Computed values

The neutral sodium vacancy in Fr2NaAsBr6 (Fm-3m) (40-atom supercell, elemental reference states) was studied in LAK (remark: doubtful: it includes the strain energy of another functional's geometry), where its defect formation energy equals 3.89 eV.
Within PBEsol, the neutral aluminum vacancy (site 6 of 6) in ordered Ga0.25Al0.75As (P3m1) (64-atom supercell, elemental reference states) is found to have a defect formation energy of 3.79 eV.
A neutral gold-on-gallium antisite defect (site 1 of 3) in Ni4AuGa3 (P4/mmm) (32-atom supercell, elemental reference states) was studied in r2SCAN+rVV10, where its defect formation energy equals 1.03 eV.
A neutral In vacancy in Pt5In (C2/m) (36-atom cell, In-rich) was studied in r2SCAN, where its defect formation energy equals 2.72 eV.